Calculated properties

crystal, space group, system, functional, average Se 3d5/2 screening shift [eV]
NbSe2Br2, "C2/m, no. 12", element: Se, r2SCAN, 0.65